Task: estimate the harmonic transition-state theory on rev-vdW-DF2 result for the reaction MoH2(EtCp)* → MoH(EtCp)* + H* on Mo(110) (remark: this method missed its lab check on barriers).
Answer: log10 of the forward rate constant in s⁻¹ (200 °C) 10.5, log10 of the forward rate constant in s⁻¹ (300 °C) 11.0, log10 of the forward rate constant in s⁻¹ (400 °C) 11.3 and log10 of the backward rate constant in s⁻¹ (300 °C, per site at unit coverages) 9.5

Q: What does harmonic transition-state theory on rev-vdW-DF2 give for EtCp(ads) + O(ads) → cyclo[C(CH2CH2)CHCHCHCH](ads) + OH(ads) on Ru(10-11) (remark: this method missed its lab check on barriers)?
A: The log10 of the forward rate constant in s⁻¹ (200 °C, per site at unit coverages) is -1.7, the log10 of the forward rate constant in s⁻¹ (300 °C, per site at unit coverages) is 0.8, the log10 of the forward rate constant in s⁻¹ (400 °C, per site at unit coverages) is 2.6 and the log10 of the backward rate constant in s⁻¹ (300 °C, per site at unit coverages) is 3.3.